Compound & Space group & Case & Method & Remark & Minimum Ta–S interatomic distance in charge state +2 [Å] \\
\hline
3R-MoS2 & R3m & interstitial Ta & r2SCAN+rVV10 & this charge state isn't settled & 2.38 \\